Simulation summary

Task: estimate the DFT (LDA) result for SrAgO2 (strontium silver oxide) (P4/mmm) (+1.6% [001] uniaxial strain, lateral dimensions fixed) (remark: without LO-TO splitting).
Answer: highest Γ-point phonon frequency 596 cm⁻¹

Task: estimate the DFT (PBEsol) result for YZrPSe (R3m) (remark: without LO-TO splitting).
Answer: highest Γ-point phonon frequency 364 cm⁻¹

Task: estimate the rVV10 result for Hf5S3Se5Te2 (P3m1) ((0001) plane strained biaxially by +3%) (remark: without LO-TO splitting).
Answer: highest Γ-point phonon frequency 279 cm⁻¹

Q: What does DFT (PBEsol) give for V2MoZn (P4/nmm) (remark: without LO-TO splitting)?
A: The highest Γ-point phonon frequency is 295 cm⁻¹.

Task: estimate the MACE-MPA-0 (machine-learned potential) result for the Co-Cu compound CoCu5 (P4/mmm) (remark: without LO-TO splitting).
Answer: highest Γ-point phonon frequency 231 cm⁻¹

Q: What does DFT (PBEsol) give for La5LuIn2N2 (lanthanum lutetium indium nitride) (I4/mmm) (remark: without LO-TO splitting)?
A: The highest Γ-point phonon frequency is 402 cm⁻¹.

Q: What does DFT (PBEsol) give for Na2TeBr3Cl3 (Cm) (remark: without LO-TO splitting)?
A: The highest Γ-point phonon frequency is 265 cm⁻¹.

Task: estimate the PET-OMat-S (machine-learned potential) result for chalcopyrite zinc tin nitride (remark: without LO-TO splitting).
Answer: highest Γ-point phonon frequency 622 cm⁻¹